DFT results

PBEsol predicts that Sn$_{5}$CdTeSe$_{5}$ (#8) has a mixing enthalpy with respect to C2/m Sn$_{5}$CdSe$_{6}$ and C2/m Sn$_{5}$CdTe$_{6}$ of 5.896 meV/atom.